With PW91, we obtain for the (010) surface of InAlGa2S6 (Cm) (7.4 Å film) a conduction band minimum below the vacuum level of 4.5 eV.
Calculations on an atomically thin sheet of Janus SnSSe (layer count 5) with PBE0@PBE (remark: doubtful) yield a conduction band minimum below the vacuum level of 5.7 eV.
With r²SCAN+D3(BJ)-ATM, we obtain for a sheet of δ-GaSe (P63mc) (2 layers) a conduction band minimum below the vacuum level of 3.7 eV. Measurements on GaSe (phase not stated) find an electron affinity of 3.35 eV.
Calculations on a sheet of WSeTe with PBEsol (remark: doubtful) yield a conduction band minimum below the vacuum level of 3.2 eV.
Calculations on an atomically thin sheet of InTe (indium monotelluride) (P6$_3$/mmc) (layer count 2) with HSE06 yield a conduction band minimum below the vacuum level of 3.8 eV.
With HSEsol, we obtain for an atomically thin sheet of GeI$_2$ (germanium diiodide) a conduction band minimum below the vacuum level of 3.8 eV.
With PBEsol, we obtain for an atomically thin sheet of MoSe$_2$ (molybdenum diselenide) a conduction band minimum below the vacuum level of 3.8 eV.
With HSE06, we obtain for the InScAl$_2$O$_6$(010) surface (P2$_1$/c) (5.1 Å thick film) a conduction band minimum below the vacuum level of 3.7 eV.
With PBE+D3(BJ), we obtain for a sheet of Hf3ZrSe8 (C2/m) (2 layers) a conduction band minimum below the vacuum level of 5.1 eV.
With LDA, we obtain for an atomically thin sheet of ordered InBr$_{0.5}$I$_{0.5}$ (Amm2) (layer count 3) (remark: doubtful) a conduction band minimum below the vacuum level of 3.5 eV.
With r2SCAN, we obtain for a sheet of hexagonal GeSb2Te4 (R-3m) (1 layer) a conduction band minimum below the vacuum level of 4.1 eV.
With PBEsol, we obtain for the (001) surface of RbSO2F (P21/m) (20.4 Å film) a conduction band minimum below the vacuum level of 2.3 eV.